When ScPd<sub>2</sub>Au (space group Pmmn) is calculated with r²SCAN, the DOS at the Fermi level is 0.39 per eV per atom.